Simulation summary

SevenNet-l3i5 (machine-learned potential) gives Fe$_{5}$Mn$_{2}$Ti (#139) a volume per atom of 11.5 Å3/atom.

HSE06+D3(BJ) gives Si$_{2}$HCl$_{5}$ (#14) (0.5 GPa) a volume per atom of 24.5 Å3/atom.